Within revPBE, In1 P2 Se6 Tl1 (space group P-1) (remark: it relaxed far from the starting structure) is found to have a lattice constant a of 6.720 Å, a lattice constant b of 9.302 Å, a lattice constant c of 13.406 Å, a cell angle α of 110.42 degrees, a cell angle β of 98.13 degrees and a cell angle γ of 98.43 degrees.